DFT results

At the HSE06, as a correction to r²SCAN+rVV10 level, a double perovskite Sr2YSbO6(001) slab (remark: from the mean of two faces 1.2 eV apart; about 1.5 eV more on a face of like energy) shows an ionization energy (HSE06) of 5.97 eV and an electron affinity χ of the lowest-energy surface calculated with HSE06 of 0.10 eV.
At the HSE06, as a correction to r²SCAN+rVV10 level, a Mg2CdS3(010) slab (Cc) shows an ionization energy (HSE06) of 7.14 eV and a HSE06 electron affinity of 3.50 eV.
According to HSE06, as a correction to r²SCAN+rVV10, a zincblende GaN(110) slab (F-43m) has an ionization energy (HSE06) of 6.51 eV and an electron affinity χ of the lowest-energy surface calculated with HSE06 of 3.46 eV. Measurements on GaN (P63mc) find an ionisation energy of 7.5 eV (p-type; sum of electron affinity and band gap) and an electron affinity of 4.1 eV.
At the HSE06, as a correction to r²SCAN+rVV10 level, a Zn3P2S8(111) slab (P-4n2) shows an ionization energy (HSE06) of 6.67 eV and an electron affinity χ of the lowest-energy surface calculated with HSE06 of 3.27 eV.
At the HSE06, as a correction to r²SCAN+rVV10 level, a BeTe(110) slab (F-43m) (atoms: as cut) shows an ionization energy (HSE06) of 5.26 eV and a HSE06 electron affinity of 2.58 eV.
At the HSE06, as a correction to r²SCAN+rVV10 level, a tetragonal LaVO4(100) slab (I4_1/amd) shows an ionization energy (HSE06) of 8.30 eV and a HSE06 electron affinity of 3.73 eV.
According to HSE06, as a correction to r²SCAN+rVV10, a CuAl3As2Se2(001) slab (P-4m2) has an ionization energy (HSE06) of 5.45 eV and a HSE06 electron affinity of 3.43 eV.
According to HSE06, as a correction to r²SCAN+rVV10, a PbZrO3(100) slab (Amm2) has an ionization energy (HSE06) of 5.58 eV and an electron affinity χ of the lowest-energy surface calculated with HSE06 of 1.90 eV.
According to HSE06, as a correction to r²SCAN+rVV10, a Na2BeB2O5(001) slab (C2/c) has an ionization energy (HSE06) of 6.52 eV and an electron affinity χ of the lowest-energy surface calculated with HSE06 of -0.43 eV.
According to HSE06, as a correction to r²SCAN+rVV10, a ZnBeSi2N4(010) slab (Pc) (against: InP) has an ionization energy (HSE06) of 7.20 eV and a HSE06 electron affinity of 1.27 eV.
At the HSE06, as a correction to r²SCAN+rVV10 level, a PbSnTe2(10-14) slab (R-3m) (remark: about 0.5 eV less on a face of like energy) shows an ionization energy (HSE06) of 4.44 eV and an electron affinity χ of the lowest-energy surface calculated with HSE06 of 3.79 eV.
At the HSE06, as a correction to r²SCAN+rVV10 level, the (310) surface of CuCdAlTe3 (C2221) (against: InP) shows an ionization energy (HSE06) of 5.42 eV and a HSE06 electron affinity of 3.51 eV.
According to HSE06, as a correction to r²SCAN+U+rVV10, a triclinic NiV2O6(010) slab has an ionization energy (HSE06) of 8.57 eV and a HSE06 electron affinity of 5.36 eV.
At the HSE06, as a correction to r²SCAN+rVV10 level, a CdZnSeS(11-20) slab (R3m) shows an ionization energy (HSE06) of 5.91 eV and an electron affinity χ of the lowest-energy surface calculated with HSE06 of 4.20 eV.
At the HSE06, as a correction to r²SCAN+rVV10 level, a (110)-oriented surface of enargite (Cu3AsS4) (remark: about 0.4 eV more on a face of like energy) shows an ionization energy (HSE06) of 5.39 eV and an electron affinity χ of the lowest-energy surface calculated with HSE06 of 4.42 eV.
According to HSE06, as a correction to r²SCAN+U+rVV10, a Ca2Ni3O8(100) slab (C2/m) (remark: about 3.5 eV more on a face of like energy; a learned potential puts a cut that couldn't be used 0.40 J/m² lower) has an ionization energy (HSE06) of 3.82 eV and an electron affinity χ of the lowest-energy surface calculated with HSE06 of 1.34 eV.